Compound; Symmetry; Case; Method; Remark; Result; experimental value
Cu1 H2 In1 O2; P-4m2, tetragonal; at 2 GPa; r2SCAN+rVV10; doubtful; density of states within about 0.2 eV of the Fermi level 0.080 states/eV per atom; -
Ba1 O9 Ru3 Sr2; P4/mmm, tetragonal; +1% biaxial strain in the (100) plane; GGA-PBEsol; doubtful; "density of states within about 0.4 eV of the Fermi level 0.826 states/eV per atom; largest spin moment on one atom 0.000 μB; energy relative to the unstrained cell 14.43 meV/atom; spin polarisation near the Fermi level 0.13 %"; -
TiSi; P63/mmc; -; GGA-PBE; -; density of states within about 0.2 eV of the Fermi level 0.263 states/eV per atom; -
C3 Ge2 Si5; I-4m2, tetragonal; at 3 GPa; r²SCAN; -; density of states within about 0.2 eV of the Fermi level 0.151 states/eV per atom; -
TaO2F; P4/mmm; -3.6% uniaxial strain along [001]; GGA-PBE; -; volume 15.0 Å³ per atom; -
K1 La1 O6 Zr2; P4/mmm, tetragonal; -; PBEsol+U; -; bulk modulus 167 GPa; -
Nb1 O4 Y1; Imm2, orthorhombic; -; GGA-PBE; -; "density 3.065 g/cm³; mean distance to the nearest neighbour 1.950 Å; lattice constant a 4.034 Å; lattice constant b 6.595 Å; lattice constant c 10.01 Å; mean distance from the Y site to its 5 nearest neighbours 2.201 Å"; Nb1 O4 Y1 (C2/c): density 5.52 g/cm³
C1 Pb1 Sn1 V1; Pmm2, orthorhombic; -; PBE+D3(BJ); -; volume 21.3 Å³ per atom; -
Ba2 Na1 O6 Ru1; Fm-3m, cubic; -; HSE; -; net magnetic moment 0.10 μB per atom; -
ordered Sn0.5Ge0.25Si0.25; P3m1, trigonal; -; GFN1-xTB (tight binding); -; volume 28.0 Å³ per atom; -
Li9 N1 P2; R-3m, rhombohedral; +3% biaxial strain in the (10-10) plane, other dimensions held; MACE-MPA-0+D3(BJ) (machine-learned potential); -; "energy relative to the unstrained cell 8.644 meV/atom; mean in-plane stress, positive in tension 2.689 GPa"; -
ordered Sc0.5Al0.5N; P4/mmm, tetragonal; +3% biaxial strain in the (100) plane, other dimensions held; HSE; -; calculated smallest direct gap 1.833 eV; -